First-principles data

Calculations on Zr2NiZn (P4/mmm, No. 123) with HSE06 hybrid DFT yield a ΔE_f of -0.24 eV per atom.

Calculations on BaSrPd2As2 (P-3m1) with r2SCAN meta-GGA yield a ΔE_f of -1.08 eV per atom.